DFT results

HF on the fully Ge–H terminated Ge(110) surface, coverage 0.74 per nm², intact
functional: r2SCAN+rVV10
adsorbate net charge from Bader analysis: -0.04 e
change in vacuum level on adsorption: 0.33 eV